First-principles data

Compound & Space group & Case & Functional & Result \\
\hline
NiAs-type CrTe & - & (10-10) slab, slab thickness = 14.0 Å & PBEsol & mean distance to the nearest neighbour 2.752 Å; distance between the film's outermost nuclei 12.90 Å; shortest distance between two atoms 2.744 Å \\
rhombohedral graphite (C) & R-3m & sheet, 4 layers & rVV10 & mean distance to the nearest neighbour 1.426 Å; height between the outermost atoms 10.19 Å; mean spacing of the layers 3.397 Å \\
CoNiCu & P3m1 & (11-20) surface, 4.9 Å film & PBEsol & mean distance to the nearest neighbour 2.364 Å; distance between the film's outermost nuclei 3.666 Å; shortest distance between two atoms 2.330 Å \\
L12-ordered Fe3Pd & - & (111) slab, slab thickness = 6.4 Å & PBEsol & mean distance to the nearest neighbour 2.546 Å; distance between the film's outermost nuclei 4.320 Å; shortest distance between two atoms 2.529 Å \\
galena (PbS) & - & (001) slab, slab thickness = 11.8 Å & PBEsol & mean distance to the nearest neighbour 2.720 Å; distance between the film's outermost nuclei 8.748 Å; shortest distance between two atoms 2.713 Å \\
ordered InTe0.5Se0.5 & R3m & freestanding sheet, 2-layer-thick film & PBE+D3(BJ) & mean distance to the nearest neighbour 2.747 Å; height between the outermost atoms 13.99 Å; mean spacing of the layers 8.517 Å \\
Bi2S3 & R-3m & sheet, 2 layers & PBE+D3(BJ) & mean distance to the nearest neighbour 2.777 Å; height between the outermost atoms 15.80 Å; mean spacing of the layers 9.177 Å \\
ordered Mg0.2Cd0.6Hg0.2Te & Imm2 & (100) slab, slab thickness = 9.4 Å & PBE & mean distance to the nearest neighbour 2.803 Å; distance between the film's outermost nuclei 7.549 Å; shortest distance between two atoms 2.766 Å \\
Au3In & - & (100) film, about 7 Å thick, with Li for the outermost Au & PBEsol & mean distance to the nearest neighbour 2.767 Å; height between the outermost atoms 4.458 Å; distance from a replaced site to the nearest atom of the rest of the film 2.731 Å \\
InNi2Sb & Pmn21 & (100) slab, slab thickness = 3.8 Å & PBEsol & mean distance to the nearest neighbour 2.490 Å; distance between the film's outermost nuclei 3.296 Å; shortest distance between two atoms 2.475 Å \\
ordered Mg0.6Zn0.4O & C2/m & (100) slab, slab thickness = 17.3 Å & PBEsol & mean distance to the nearest neighbour 2.039 Å; distance between the film's outermost nuclei 16.39 Å; shortest distance between two atoms 1.865 Å \\
NTi & - & slab cut parallel to the (110) plane, approximately 8 Å thick, with Zr on the outermost Ti sites & PBE & mean distance to the nearest neighbour 2.104 Å; height between the outermost atoms 6.282 Å; distance from a replaced site to the nearest atom of the rest of the film 2.133 Å \\
Sb2Se3 & Pnma & freestanding sheet, 1 monolayer & PBE+D3(BJ) & mean distance to the nearest neighbour 2.710 Å; height between the outermost atoms 6.187 Å; lattice constant a 3.991 Å; lattice constant b 9.810 Å \\
O4WZn & P2/c & (001) slab, slab thickness = 7.4 Å & PBEsol & mean distance to the nearest neighbour 1.857 Å; distance between the film's outermost nuclei 6.769 Å; shortest distance between two atoms 1.772 Å \\
BaO6Sb2 & P-31m & (11-20) slab, slab thickness = 8.1 Å & PBE & mean distance to the nearest neighbour 2.038 Å; distance between the film's outermost nuclei 7.515 Å; shortest distance between two atoms 1.863 Å \\
La2ScInO6 & P21/c & (010) surface, 8.6 Å film & PBE & mean distance to the nearest neighbour 2.154 Å; distance between the film's outermost nuclei 7.545 Å; shortest distance between two atoms 2.010 Å \\
B2 RuTi & Pm-3m & (110) slab, slab thickness = 8.6 Å & r²SCAN & mean distance to the nearest neighbour 2.595 Å; distance between the film's outermost nuclei 6.503 Å; shortest distance between two atoms 2.532 Å \\
O4SiW & I41md & (110) slab, slab thickness = 6.5 Å & PBEsol & mean distance to the nearest neighbour 1.713 Å; distance between the film's outermost nuclei 6.184 Å; shortest distance between two atoms 1.631 Å \\
CoGeIrSi & P21 & (100) slab, slab thickness = 4.7 Å & PBE & mean distance to the nearest neighbour 2.393 Å; distance between the film's outermost nuclei 3.144 Å; shortest distance between two atoms 2.368 Å \\
P2TaV & Imm2 & (100) slab, slab thickness = 9.6 Å & PBEsol & mean distance to the nearest neighbour 2.369 Å; distance between the film's outermost nuclei 8.250 Å; shortest distance between two atoms 2.228 Å \\
NbPS & Immm & (001) surface, 5.9 Å film & PBEsol & mean distance to the nearest neighbour 2.420 Å; distance between the film's outermost nuclei 4.709 Å; shortest distance between two atoms 2.217 Å \\
GeSSe & P2/m & freestanding sheet, 3-layer-thick film & PBE+D3(BJ) & mean distance to the nearest neighbour 2.472 Å; height between the outermost atoms 14.84 Å; mean spacing of the layers 5.878 Å \\
O2PbSn & P4mm & freestanding sheet, 3-layer-thick film & rev-vdW-DF2 & mean distance to the nearest neighbour 2.278 Å; height between the outermost atoms 12.54 Å; mean spacing of the layers 5.078 Å \\
ordered W0.75Mo0.25 & P21/m & (010) slab, slab thickness = 6.7 Å & PBEsol & mean distance to the nearest neighbour 2.669 Å; distance between the film's outermost nuclei 4.318 Å; shortest distance between two atoms 2.663 Å \\